Task: estimate the ωB97M(2)//PBE0-D3(BJ) result for the gas-phase reaction BBr3(py) → BBr3 + pyridine (py: pyridine) (remark: this method missed its lab check).
Answer: bond dissociation enthalpy at 298 K 126.3 kJ/mol

Q: What does PBE0-D3(BJ) give for the gas-phase reaction HfH(NMe2)3 → Hf(NMe2)3 + H (remark: not checked against measurements)?
A: The bond dissociation enthalpy at 298 K is 332.0 kJ/mol and the reaction entropy at 298 K and 1 bar is 117 J/(mol K).

Q: What does ωB97M-V//PBE0-D3(BJ) give for the gas-phase reaction ZnH(hmds) → ZnH + hmds (hmds: bis(trimethylsilyl)amido) (remark: not checked against measurements; unsure, as CCSD(T) disagrees)?
A: The bond dissociation enthalpy at 298 K is 394.4 kJ/mol, the Gibbs energy of reaction at 298 K and 1 bar is 342 kJ/mol, the Gibbs energy of reaction at 500 K and 1 bar is 305 kJ/mol and the Gibbs energy of reaction at 700 K and 1 bar is 270 kJ/mol.

Q: What does r2SCAN-D4//PBE0-D3(BJ) give for the gas-phase reaction TiF3Cl → TiF3 + Cl?
A: The bond dissociation enthalpy at 298 K is 427.0 kJ/mol.

Task: estimate the PBE0-D3(BJ) result for the gas-phase reaction SeMe(OH) → SeMe + OH (remark: not checked against measurements).
Answer: bond dissociation enthalpy at 298 K 260.0 kJ/mol and reaction entropy at 298 K and 1 bar 135 J/(mol K)

Task: estimate the ωB97M(2)//PBE0-D3(BJ) result for the gas-phase reaction Sr(dmp)2 → Sr(dmp) + dmp (dmp: 3-dimethylaminopropyl) (remark: not checked against measurements).
Answer: bond dissociation enthalpy at 298 K 242.5 kJ/mol

Q: What does PBE0-D3(BJ) give for the gas-phase reaction ZnMeF → ZnF + Me (remark: the same calculation in ωB97M-V missed its lab check)?
A: The bond dissociation enthalpy at 298 K is 309.7 kJ/mol and the reaction entropy at 298 K and 1 bar is 150 J/(mol K).

Task: estimate the CCSD(T)//PBE0-D3(BJ) result for the gas-phase reaction Sn(tBu)Cl3 → SnCl3 + tBu.
Answer: bond dissociation enthalpy at 298 K 270.0 kJ/mol

Task: estimate the r2SCAN-D4//PBE0-D3(BJ) result for the gas-phase reaction YF → Y + F (remark: not checked against measurements).
Answer: bond dissociation enthalpy at 298 K 661.7 kJ/mol

Task: estimate the CCSD(T)//PBE0-D3(BJ) result for the gas-phase reaction W(iPr)F5 → WF5 + iPr.
Answer: bond dissociation enthalpy at 298 K 189.5 kJ/mol

Task: estimate the PBE0-D3(BJ) result for the gas-phase reaction Ta(SiCl3)Cl4 → TaCl4 + SiCl3 (remark: not checked against measurements).
Answer: bond dissociation enthalpy at 298 K 184.8 kJ/mol and reaction entropy at 298 K and 1 bar 186 J/(mol K)

Task: estimate the PBE0-D3(BJ) result for the gas-phase reaction CoCl2(SMe2) → CoCl2 + Me2S (remark: this method missed its lab check).
Answer: bond dissociation enthalpy at 298 K 96.1 kJ/mol and reaction entropy at 298 K and 1 bar 125 J/(mol K)

Q: What does PBE0-D3(BJ) give for the gas-phase reaction HfCl(NH2)3 → Hf(NH2)3 + Cl (remark: not checked against measurements)?
A: The bond dissociation enthalpy at 298 K is 522.8 kJ/mol and the reaction entropy at 298 K and 1 bar is 135 J/(mol K).

Q: What does r2SCAN-D4//PBE0-D3(BJ) give for the gas-phase reaction SnMe2(NH2)2 → SnMe2(NH2) + NH2 (remark: not checked against measurements)?
A: The bond dissociation enthalpy at 298 K is 289.4 kJ/mol.

Task: estimate the PBE0-D3(BJ) result for the gas-phase reaction ZrF(OMe)3 → Zr(OMe)3 + F (remark: not checked against measurements).
Answer: bond dissociation enthalpy at 298 K 631.8 kJ/mol and reaction entropy at 298 K and 1 bar 151 J/(mol K)

Task: estimate the PBE0-D3(BJ) result for the gas-phase reaction BF3(NHMe2) → BF3 + HNMe2 (remark: this method missed its lab check).
Answer: bond dissociation enthalpy at 298 K 116.5 kJ/mol and reaction entropy at 298 K and 1 bar 169 J/(mol K)

Q: What does ωB97M(2)//PBE0-D3(BJ) give for the gas-phase reaction BF3(NH3) → BF3 + NH3 (remark: this method missed its lab check)?
A: The bond dissociation enthalpy at 298 K is 84.1 kJ/mol.

Q: What does ωB97M(2)//PBE0-D3(BJ) give for the gas-phase reaction IrCp(CO)(PEt3) → IrCp(PEt3) + CO (remark: not checked against measurements; a species has a lower, rearranged form)?
A: The bond dissociation enthalpy at 298 K is 318.3 kJ/mol.

Q: What does ωB97M(2)//PBE0-D3(BJ) give for the gas-phase reaction LaCl2(NiPr2) → LaCl2 + NiPr2 (remark: not checked against measurements)?
A: The bond dissociation enthalpy at 298 K is 375.4 kJ/mol.

Q: What does r2SCAN-D4//PBE0-D3(BJ) give for the gas-phase reaction SF3 → SF2 + F (remark: not checked against measurements)?
A: The bond dissociation enthalpy at 298 K is 279.9 kJ/mol.

Task: estimate the r2SCAN-D4//PBE0-D3(BJ) result for the gas-phase reaction GeH3(NMe2) → GeH2(NMe2) + H.
Answer: bond dissociation enthalpy at 298 K 313.7 kJ/mol

Task: estimate the ωB97M-V//PBE0-D3(BJ) result for the gas-phase reaction Al(SMe)3 → Al(SMe)2 + SMe (remark: not checked against measurements).
Answer: bond dissociation enthalpy at 298 K 374.2 kJ/mol, Gibbs energy of reaction at 298 K and 1 bar 320 kJ/mol, Gibbs energy of reaction at 500 K and 1 bar 281 kJ/mol and Gibbs energy of reaction at 700 K and 1 bar 242 kJ/mol

Q: What does PBE0-D3(BJ) give for the gas-phase reaction MoF3(OH)2 → MoF3(OH) + OH (remark: not checked against measurements)?
A: The bond dissociation enthalpy at 298 K is 331.6 kJ/mol and the reaction entropy at 298 K and 1 bar is 175 J/(mol K).

Q: What does PBE0-D3(BJ) give for the gas-phase reaction BMe2(OSiH3) → BMe(OSiH3) + Me (remark: not checked against measurements)?
A: The bond dissociation enthalpy at 298 K is 417.4 kJ/mol and the reaction entropy at 298 K and 1 bar is 162 J/(mol K).

Task: estimate the r2SCAN-D4//PBE0-D3(BJ) result for the gas-phase reaction La(NCO)3 → La(NCO)2 + NCO (remark: not checked against measurements).
Answer: bond dissociation enthalpy at 298 K 492.8 kJ/mol

Task: estimate the PBE0-D3(BJ) result for the gas-phase reaction SbEtCl2 → SbCl2 + Et.
Answer: bond dissociation enthalpy at 298 K 229.0 kJ/mol and reaction entropy at 298 K and 1 bar 188 J/(mol K)

Q: What does ωB97M-V//PBE0-D3(BJ) give for the gas-phase reaction GeCl3Br → GeCl2Br + Cl?
A: The bond dissociation enthalpy at 298 K is 362.7 kJ/mol, the Gibbs energy of reaction at 298 K and 1 bar is 318 kJ/mol, the Gibbs energy of reaction at 500 K and 1 bar is 287 kJ/mol and the Gibbs energy of reaction at 700 K and 1 bar is 256 kJ/mol.

Q: What does ωB97M-V//PBE0-D3(BJ) give for the gas-phase reaction InCl(NMe2)2 → InCl(NMe2) + NMe2 (remark: not checked against measurements; a structure keeps a stray imaginary mode)?
A: The bond dissociation enthalpy at 298 K is 220.4 kJ/mol, the Gibbs energy of reaction at 298 K and 1 bar is 157 kJ/mol, the Gibbs energy of reaction at 500 K and 1 bar is 113 kJ/mol and the Gibbs energy of reaction at 700 K and 1 bar is 70 kJ/mol.

Task: estimate the PBE0-D3(BJ) result for the gas-phase reaction IrBr → Ir + Br (remark: not checked against measurements; spin-orbit coupling is treated only roughly).
Answer: bond dissociation enthalpy at 298 K 296.6 kJ/mol and reaction entropy at 298 K and 1 bar 101 J/(mol K)

Task: estimate the ωB97M(2)//PBE0-D3(BJ) result for the gas-phase reaction WI6 → WI5 + I.
Answer: bond dissociation enthalpy at 298 K 55.9 kJ/mol

Q: What does r2SCAN-D4//PBE0-D3(BJ) give for the gas-phase reaction InCl2Br → InCl2 + Br (remark: not checked against measurements)?
A: The bond dissociation enthalpy at 298 K is 305.4 kJ/mol.

Q: What does ωB97M-V//PBE0-D3(BJ) give for the gas-phase reaction AsH2(NEtMe) → AsH2 + NEtMe (remark: not checked against measurements)?
A: The bond dissociation enthalpy at 298 K is 218.1 kJ/mol, the Gibbs energy of reaction at 298 K and 1 bar is 165 kJ/mol, the Gibbs energy of reaction at 500 K and 1 bar is 129 kJ/mol and the Gibbs energy of reaction at 700 K and 1 bar is 94 kJ/mol.